| crystal | case | method | remark | result |
|---|---|---|---|---|
| amorphous Hf0.5Zr0.5O2 on an amorphous SiO2 substrate | O atom (bonded to 1 H at 0.96 Å, 1 Si at 1.68 Å and 1 Hf at 2.24 Å; bonded to the added H; 1.6 Å into the amorphous SiO2 from the interface) at interstitial H (charge +1; 2.0 Å into the amorphous SiO2 from the interface) in a stack | PBEsol ΔSCF on HSE06 geometries | atoms' shifts narrowly missed their lab check; one small model of the interface; includes this model's interface dipole | core-hole relaxation contribution to the O 1s chemical shift vs. the defect-free a-Hf0.5Zr0.5O2 interior average 1.73 eV |
| hydroxyl-covered wurtzite-type ZnO(0001) bearing 5.6 bridge-bonded OH groups per square nanometer | surface O atom (bonded to H and Zn; accepting an H bond from O; 0.6 Å above the adsorbate-free surface's top heavy atom) beside intact adsorbed SiMe3(NMe2), coverage = 0.92/nm2 | r2SCAN ΔSCF on r2SCAN+rVV10 geometries | its lab check passed, but had no case like this; the slab has an unscreened polarization field; a bond of the surface opens | ΔBE_final(O 1s) vs. substrate peak 1.12 eV |